DFT results

Calculations on KBaSb (P63/mmc) with PBEsol yield a Voigt–Reuss–Hill shear modulus of 13.94 GPa, a Hill-averaged Young's modulus of 34.98 GPa, a stiffness matrix element C11 of 50.61 GPa, a stiffness matrix element C12 of 28.87 GPa, a stiffness matrix element C13 of 8.74 GPa and a stiffness matrix element C33 of 33.05 GPa.